Computed values

Compound	Space group	Case	Functional	net magnetization [μB/atom]
TiVO4	#119	on the lattice of TiNbO4	r²SCAN	0.17
V7Ru6C8	#175	-	GGA-PBE	0.00